RPBE on rescaled PBEsol geometries gives the (11 1̄ 1) face of cubic Ni in Fm3̄m (unreconstructed, vicinal to (100)) (remark: not checked against measurements) a surface energy per unit area of 2.0 J/m^2.

r2SCAN on r2SCAN+rVV10 geometries predicts that a t-Hf₀.₅Zr₀.₅O₂ (112) slab in vacuum (P42/nmc, 8 cation layers) (indexed on a 3.6 × 3.6 × 5.2 Å cell, Hf and Zr in alternate planes, with 1 NH3 taken up on each face per 37 Å² cell) (remark: not checked against measurements; it may have no barrier to the lower form; only metastable) has a surface energy per unit area (mean of both faces, relative to the crystal and free NH3 at 0 K) of 1.0 J/m^2 and an excess energy over the bulk monoclinic (P21/c) polymorph and free NH₃ molecules at 0 K of 401.0 meV per cation.